Calculated properties

According to r²SCAN, Se substituting for F in BaZnCO3F2 [P63/m] (1 in 12) has a M$_{tot}$ per cell of 1 μB and a largest single-site spin moment (m$_{max}$) of 0.517 μB.
At the BLYP+U level, a neutral U vacancy in Cs2UO4 [Cmmm] (28-atom cell) shows a M$_{tot}$ per cell of 6 μB and a largest single-site spin moment (m$_{max}$) of 0.805 μB.
At the PBEsol level, a neutral S-on-Tl antisite in Li2ThTl2S4 [C2/m] (36-atom cell) shows a M$_{tot}$ per cell of 0.919 μB and a largest single-site spin moment (m$_{max}$) of 0.146 μB.
According to r²SCAN, molybdenum replacing gallium in chalcopyrite silver thiogallate [I$\bar{4}$2d] (1 in 10) has a M$_{tot}$ per cell of 1 μB and a largest single-site spin moment (m$_{max}$) of 0.635 μB.
According to r²SCAN+rVV10, selenium replacing bromine (next to 1 Mn) in Rb$_2$MnBr$_4$ [I4/mmm] (1 in 16) has a M$_{tot}$ per cell of 1 μB and a largest single-site spin moment (m$_{max}$) of 4.522 μB.
At the HSE06 level, iron replacing chromium in Hf$_2$CrN$_3$ [P$\bar{3}$m1] (1 in 8) shows a M$_{tot}$ per cell of 19.16 μB and a largest single-site spin moment (m$_{max}$) of 3.237 μB.
At the r²SCAN level, Co substituting for Cu (site 1 of 2) in PtNiCu2 [I-4m2] (6.25% Co) (remark: doubtful) shows a M$_{tot}$ per cell of 8.682 μB.
At the SCAN level, hafnium replacing molybdenum (site 2 of 2) in beta′-molybdenum(VI) oxide (1 in 8) shows a M$_{tot}$ per cell of 2 μB and a largest single-site spin moment (m$_{max}$) of 0.662 μB.
At the mBEEF level, zinc replacing copper in MgCu$_2$F$_8$ [I422] (1 in 8) shows a M$_{tot}$ per cell of 1 μB and a largest single-site spin moment (m$_{max}$) of 0.245 μB.
According to HSE06, arsenic replacing sulfur (8-fold site) in NpS$_2$ [P4/nmm] (1 in 16) has a M$_{tot}$ per cell of 30.99 μB and a largest single-site spin moment (m$_{max}$) of 3.524 μB.
According to HISS, a neutral Mn vacancy (site 1 of 2) in Sr3Mn2FeO9 [P3m1] (45-atom cell) has a M$_{tot}$ per cell of 7 μB and a largest single-site spin moment (m$_{max}$) of 2.869 μB.
At the r²SCAN+rVV10 level, tin replacing germanium in GeCu$_2$O$_4$ [C2/c] (1 in 4) shows a M$_{tot}$ per cell of 0.000 μB and a largest single-site spin moment (m$_{max}$) of 0.690 μB.
At the PBEsol level, cadmium replacing silicon in beta-silicon carbide (1 in 27) (remark: doubtful: the moment doesn't fit the electron count, so bands are partly filled on this k-mesh) shows a M$_{tot}$ per cell of 1.185 μB and a largest single-site spin moment (m$_{max}$) of 0.105 μB.
At the vdW-DF-C09 level, zinc replacing thallium in Tl$_2$CrFeF$_6$ [I4/mmm] (1 in 6) shows a M$_{tot}$ per cell of 23 μB and a largest single-site spin moment (m$_{max}$) of 3.639 μB.
At the PBEsol+SOC level, a neutral nitrogen-site vacancy (4-fold site) in Li$_3$H$_3$N$_2$ [Pm] (32-atom cell) (remark: doubtful: the moment doesn't fit the electron count, so bands are partly filled on this k-mesh) shows a M$_{tot}$ per cell of 0.754 μB and a largest single-site spin moment (m$_{max}$) of 0.044 μB.
According to optB88-vdW, a neutral Sb vacancy (site 2 of 7) in GaAl6Sb7 [R3m] (42-atom cell) (remark: doubtful) has a M$_{tot}$ per cell of 0.151 μB and a largest single-site spin moment (m$_{max}$) of 0.011 μB.